Simulation summary

With r2SCAN+rVV10, we obtain for a surface Si atom (bonded to 3 N, and to S of the adsorbate; 0.3 Å above the adsorbate-free surface's top heavy atom) beside intact adsorbed EtSH on bare β-Si3N4(10-10) (coverage 0.76 per nm²) a shortest Si–N bond length of 1.66 Å, a longest Si–N bond of 1.69 Å and a Si(surface)-S(adsorbate) bond distance of 2.29 Å.